Computed values

RPBE on rescaled PBEsol geometries run on Rh in Fm-3m, A-step kink (close-packed edge, square microfacet) on (111) terraces, derived from the unreconstructed high-index (9 7 13) face with one kink every 6.7 Å and 8.9 Å wide terraces (remark: the same calculation in r2SCAN+rVV10 missed its lab check) finished: kink formation energy Ek = 179 meV, mean thermal kink spacing x0 (independent-kink estimate, 25 °C) = 140 nm, mean thermal kink spacing x0 (independent-kink estimate, 200 °C) = 11 nm, mean thermal kink spacing x0 (independent-kink estimate, 400 °C) = 3.2 nm